[transition-state theory on r²SCAN+rVV10] isolated Cu adatom on 1 ML pseudomorphic Pd/Cu(100) (remark: not checked against measurements; a lower route may have been missed; the adatom is partly embedded, or the surface buckles under it; the added element's arrangement is assumed): rate per path of hopping in the easiest direction (25 °C) = 2000 s⁻¹, rate per path of hopping in the easiest direction (100 °C) = 140000 s⁻¹, rate per path of hopping in the easiest direction (250 °C) = 1.9e+07 s⁻¹, rate per path of hopping in the easiest direction (400 °C) = 2.9e+08 s⁻¹
[transition-state theory on PBEsol] a single Mo adatom on Ru(0001) with Sb in a quarter of its top layer (remark: not checked against measurements; the added element's arrangement is assumed): rate per path of hopping in the easiest direction (25 °C) = 3.8e-09 s⁻¹, rate per path of hopping in the easiest direction (100 °C) = 6e-05 s⁻¹, rate per path of hopping in the easiest direction (250 °C) = 3.7 s⁻¹, rate per path of hopping in the easiest direction (400 °C) = 1700 s⁻¹
[transition-state theory on r²SCAN+rVV10] Cu/Ta(110) (single adatom, 1.5% biaxial compression) (remark: not checked against measurements): rate per path of hopping in the easiest direction (25 °C) = 1e+07 s⁻¹, rate per path of hopping in the easiest direction (100 °C) = 1.1e+08 s⁻¹, rate per path of hopping in the easiest direction (250 °C) = 1.6e+09 s⁻¹, rate per path of hopping in the easiest direction (400 °C) = 7e+09 s⁻¹
[transition-state theory on PBEsol with r²SCAN+rVV10's prefactor] isolated Ir atom on F–Si(111) with one F bonded to every outermost Si atom (remark: the same calculation in r2SCAN+rVV10 missed its lab check on barriers; it lies within the top layers, so is no ordinary adatom; an idealized termination): rate per path of hopping in the easiest direction (25 °C) = 3.9e-26 s⁻¹, rate per path of hopping in the easiest direction (100 °C) = 1.5e-18 s⁻¹, rate per path of hopping in the easiest direction (250 °C) = 6.2e-10 s⁻¹, rate per path of hopping in the easiest direction (400 °C) = 3.8e-05 s⁻¹
[transition-state theory on PBEsol with r²SCAN+rVV10's prefactor] lone Ru adatom on the Au-alloyed Mo(110) surface, with Au in 25% of top-layer sites (remark: not checked against measurements; the added element's arrangement is assumed): rate per path of hopping in the easiest direction (25 °C) = 7.1e-13 s⁻¹, rate per path of hopping in the easiest direction (100 °C) = 5.9e-08 s⁻¹, rate per path of hopping in the easiest direction (250 °C) = 0.024 s⁻¹, rate per path of hopping in the easiest direction (400 °C) = 30 s⁻¹
[transition-state theory on RPBE with rev-vdW-DF2's prefactor] isolated Co adatom on the clean, Ti-terminated TiN(111) surface (remark: the same calculation in r2SCAN+rVV10 missed its lab check on barriers; functionals disagree on its spin; the slab's magnetism may be an artefact): rate per path of hopping in the easiest direction (25 °C) = 1.1e+10 s⁻¹, rate per path of hopping in the easiest direction (100 °C) = 3.3e+10 s⁻¹
[transition-state theory on RPBE with r²SCAN+rVV10's prefactor] lone Cu adatom on the Au-alloyed W(110) surface, with Au in 25% of top-layer sites (remark: not checked against measurements; the added element's arrangement is assumed): rate per path of hopping in the easiest direction (25 °C) = 300 s⁻¹, rate per path of hopping in the easiest direction (100 °C) = 29000 s⁻¹, rate per path of hopping in the easiest direction (250 °C) = 5.1e+06 s⁻¹, rate per path of hopping in the easiest direction (400 °C) = 9.1e+07 s⁻¹
[transition-state theory on r²SCAN+rVV10] single Os atom adsorbed on Os(0001) (remark: this method missed its lab check on barriers): rate per path of hopping in the easiest direction (25 °C) = 0.58 s⁻¹, rate per path of hopping in the easiest direction (100 °C) = 220 s⁻¹, rate per path of hopping in the easiest direction (250 °C) = 180000 s⁻¹, rate per path of hopping in the easiest direction (400 °C) = 7.8e+06 s⁻¹
[transition-state theory on RPBE with r²SCAN+rVV10's prefactor] single Ir adatom on a pseudomorphic Ru overlayer two atomic layers thick on Ir(111) (remark: not checked against measurements; the added element's arrangement is assumed): rate per path of hopping in the easiest direction (25 °C) = 470 s⁻¹, rate per path of hopping in the easiest direction (100 °C) = 43000 s⁻¹, rate per path of hopping in the easiest direction (250 °C) = 7.3e+06 s⁻¹, rate per path of hopping in the easiest direction (400 °C) = 1.3e+08 s⁻¹
[transition-state theory on r²SCAN+rVV10 with RPBE's prefactor] single adsorbed Co atom on Co(0001) surface-alloyed with Sn to 25% of the top layer (remark: not checked against measurements; the added element's arrangement is assumed): rate per path of hopping in the easiest direction (25 °C) = 16000 s⁻¹, rate per path of hopping in the easiest direction (100 °C) = 740000 s⁻¹, rate per path of hopping in the easiest direction (250 °C) = 5.6e+07 s⁻¹, rate per path of hopping in the easiest direction (400 °C) = 6.2e+08 s⁻¹
[transition-state theory on HSE06//r²SCAN+rVV10 with r²SCAN+rVV10's prefactor] a single Rh adatom on monolayer MoS2 (remark: the same calculation in r2SCAN+rVV10 missed its lab check on barriers): rate per path of hopping in the easiest direction (25 °C) = 31 s⁻¹, rate per path of hopping in the easiest direction (100 °C) = 5700 s⁻¹, rate per path of hopping in the easiest direction (250 °C) = 2.1e+06 s⁻¹, rate per path of hopping in the easiest direction (400 °C) = 5.7e+07 s⁻¹
[transition-state theory on RPBE with PBEsol's prefactor] a single Cu adatom on Rh(110) (remark: the same calculation in r2SCAN+rVV10 missed its lab check on barriers): rate per path of hopping in the easiest direction (25 °C) = 61000 s⁻¹, rate per path of hopping in the easiest direction (100 °C) = 2.1e+06 s⁻¹, rate per path of hopping in the easiest direction (250 °C) = 1.2e+08 s⁻¹, rate per path of hopping in the easiest direction (400 °C) = 1.1e+09 s⁻¹
[transition-state theory on r²SCAN+rVV10] a single Mo adatom on Pt(111) (remark: this method missed its lab check on barriers; the program warned about an electronic state): rate per path of hopping in the easiest direction (25 °C) = 890000 s⁻¹, rate per path of hopping in the easiest direction (100 °C) = 2.3e+07 s⁻¹, rate per path of hopping in the easiest direction (250 °C) = 9e+08 s⁻¹, rate per path of hopping in the easiest direction (400 °C) = 7e+09 s⁻¹